First-principles data

Sc3InNb4(PO4)8(SO4)4 (space group P1) by r2SCANh => calculated energy gap 3.96 eV
Sr2SnS4 (space group Ama2) by hybrid DFT (HSE06) => calculated energy gap 3.59 eV